DFT results

Compound & Case & Functional & Remark & Result \\
\hline
a-SiO$_{2}$ (4.1 OH/nm²) & MoCl5 adsorbed on a full inhibitor layer of trimethoxy(propyl)silane (bound by Si(nPr)(OMe)3 + H* → SiC5H13O2* + CH4O; 2.8 per nm²), less one molecule per cell,, A = 1.45 nm² per cell & transition-state theory on r2SCAN+rVV10 & not checked against measurements; one patch of a glass that a learned potential made; the slab has a lower form; with estimated vibrations & k$_{B}$ T² d ln k$_{des}$/dT for molecular desorption at 400 °C 1.11 eV; lg(A/s⁻¹) for desorption of the undissociated molecule, T = 400 °C 18.0; lg(k$_{des}$/s⁻¹), molecular desorption, T = 250 °C 7.3; lg(k$_{des}$/s⁻¹), molecular desorption, T = 400 °C 9.7; lg(k$_{des}$/s⁻¹), molecular desorption, T = 550 °C 11.2 \\
Cu (111), bare & HfI4 adsorbed on a full inhibitor layer of 3-hexyne (bound by hexyne → C6H9* + ½ H2; 2.7 per nm²), A = 1.48 nm² per cell & transition-state theory on r2SCAN+rVV10 & not checked against measurements; the inhibitors move aside, over an unknown barrier; with estimated vibrations & k$_{B}$ T² d ln k$_{des}$/dT for molecular desorption at 250 °C 1.30 eV; lg(A/s⁻¹) for desorption of the undissociated molecule, T = 250 °C 18.2; lg(k$_{des}$/s⁻¹), molecular desorption, T = 150 °C 2.6; lg(k$_{des}$/s⁻¹), molecular desorption, T = 250 °C 5.6; lg(k$_{des}$/s⁻¹), molecular desorption, T = 350 °C 7.6 \\
Mo (110), bare & MoO2Cl2 adsorbed on a full inhibitor layer of N,N-dimethylaniline (bound by PhNMe2 → C8H10N* + ½ H2; 2.0 per nm²), A = 1.54 nm² per cell & transition-state theory on r2SCAN+rVV10 & not checked against measurements; with estimated vibrations & k$_{B}$ T² d ln k$_{des}$/dT for molecular desorption at 400 °C 3.10 eV; lg(A/s⁻¹) for desorption of the undissociated molecule, T = 400 °C 18.2; lg(k$_{des}$/s⁻¹), molecular desorption, T = 250 °C -11.7; lg(k$_{des}$/s⁻¹), molecular desorption, T = 400 °C -5.0; lg(k$_{des}$/s⁻¹), molecular desorption, T = 550 °C -0.8 \\
a-Si$_{3}$N$_{4}$ with 4.3 NH$_{2}$/nm² and 4.3 NH/nm² & HfCl4 adsorbed on a full inhibitor layer of CF3COOH (bound by CF3COOH + NH2* → C2O2F3* + NH3; 3.4 per nm²), A = 1.16 nm² per cell & transition-state theory on HSE06-D3(BJ)//r2SCAN+rVV10 & not checked against measurements; one patch of a glass that a learned potential made; the slab has a lower form; with estimated vibrations & k$_{B}$ T² d ln k$_{des}$/dT for molecular desorption at 250 °C 1.03 eV; lg(k$_{des}$/s⁻¹), molecular desorption, T = 150 °C 6.5; lg(k$_{des}$/s⁻¹), molecular desorption, T = 250 °C 8.9; lg(k$_{des}$/s⁻¹), molecular desorption, T = 350 °C 10.5 \\
amorphous Ta2O5 with 4.7 OH per nm² & bis(ethylcyclopentadienyl)ruthenium adsorbed on a full inhibitor layer of bis(dimethylamino)dimethylsilane (bound by SiMe2(NMe2)2 + H* → SiC4H12N* + C2H7N; 3.1 per nm²), less one molecule per cell,, 1.27 nm² cell & transition-state theory on HSE06-D3(BJ)//r2SCAN+rVV10 & not checked against measurements; one patch of a glass that a learned potential made; the slab has a lower form; with estimated vibrations & k$_{B}$ T² d ln k$_{des}$/dT for molecular desorption at 250 °C 0.70 eV; lg(k$_{des}$/s⁻¹), molecular desorption, T = 150 °C 9.9; lg(k$_{des}$/s⁻¹), molecular desorption, T = 250 °C 11.5; lg(k$_{des}$/s⁻¹), molecular desorption, T = 350 °C 12.6 \\
a-TiO$_{2}$ (4.1 OH/nm²) & bis(ethylcyclopentadienyl)ruthenium adsorbed on a full inhibitor layer of acetic acid (bound by AcOH + OH* → C2H3O2* + H2O; 4.1 per nm²), A = 1.46 nm² per cell & transition-state theory on rev-vdW-DF2//r2SCAN+rVV10 & not checked against measurements; one patch of a glass that a learned potential made; with estimated vibrations & k$_{B}$ T² d ln k$_{des}$/dT for molecular desorption at 250 °C 0.78 eV; lg(k$_{des}$/s⁻¹), molecular desorption, T = 150 °C 8.9; lg(k$_{des}$/s⁻¹), molecular desorption, T = 250 °C 10.7; lg(k$_{des}$/s⁻¹), molecular desorption, T = 350 °C 11.9 \\
a-HfO$_{2}$ (6.7 OH/nm²) & (tert-butyl)phosphine adsorbed, A = 1.19 nm² per cell & transition-state theory on HSE06-D3(BJ)//r2SCAN+rVV10 & not checked against measurements; one patch of a glass that a learned potential made & k$_{B}$ T² d ln k$_{des}$/dT for molecular desorption at 250 °C 1.11 eV; lg(k$_{des}$/s⁻¹), molecular desorption, T = 150 °C 3.8; lg(k$_{des}$/s⁻¹), molecular desorption, T = 250 °C 6.3; lg(k$_{des}$/s⁻¹), molecular desorption, T = 350 °C 8.0; lg(k$_{des}$/s⁻¹), molecular desorption, T = 450 °C 9.2 \\
a-Al$_{2}$O$_{3}$ (7.2 OH/nm²) & GaCl3 adsorbed on a full inhibitor layer of (dimethylamino)trimethylsilane (bound by SiMe3(NMe2) + H* → SiC3H9* + C2H7N; 2.7 per nm²), less one molecule per cell,, A = 1.11 nm² per cell & transition-state theory on rev-vdW-DF2//r2SCAN+rVV10 & not checked against measurements; one patch of a glass that a learned potential made; the slab has a lower form; with estimated vibrations & k$_{B}$ T² d ln k$_{des}$/dT for molecular desorption at 250 °C 1.80 eV; lg(k$_{des}$/s⁻¹), molecular desorption, T = 150 °C -3.0; lg(k$_{des}$/s⁻¹), molecular desorption, T = 250 °C 1.1; lg(k$_{des}$/s⁻¹), molecular desorption, T = 350 °C 3.9 \\